{"compound": "15R-SiC", "space_group": "R3m, #160", "method": "PBEsol", "total energy per atom referenced to the zinc-blende (B3) structure [meV atom⁻¹]": -1.19}